Computed values

## Hf4NbN5 (space group I4/m), (001) surface, 6.7 Å film
DFT (PBEsol) results
remark: doubtful
N(E) within ~0.2 eV of EF: 0.268 states/eV per atom

## MoMn2Ga (space group Fm-3m), (110) surface, 8.2 Å film
BEEF-vdW results
remark: doubtful
N(E) within ~0.2 eV of EF: 1.043 states/eV per atom
spin polarization near EF: -11.75 %
highest spin magnetic moment among all atomic sites: 3.386 Bohr magnetons

## Ni1 Si1 (space group Pmmn), (100) face, 5.9 Å film
DFT (LDA) results
N(E) within ~0.2 eV of EF: 0.375 states/eV per atom

## Mg3 Rh4 V1 (space group R-3m), (10-10) face, 3.7 Å film
hybrid DFT (HSE06) results
N(E) within ~0.2 eV of EF: 0.425 states/eV per atom

## K4PdAs2 (space group R-3m), (11-20) surface, 8.3 Å film
DFT (PBEsol) results
N(E) within ~0.2 eV of EF: 0.823 states/eV per atom

## Nb2 Pt1 Se6 (space group C2/m), 2D sheet, 2 layers
r2SCAN+D3(BJ) results
N(E) within ~0.2 eV of EF: 0.178 states/eV per atom

## TiTaW (space group P3m1), (11-20) surface, 6.8 Å film
DFT (r2SCAN) results
N(E) within ~0.2 eV of EF: 1.213 states/eV per atom

## Ta2RuCoSi2 (space group R-3m), (11-20) surface, 5.9 Å film
HISS+SOC results
N(E) within ~0.2 eV of EF: 0.522 states/eV per atom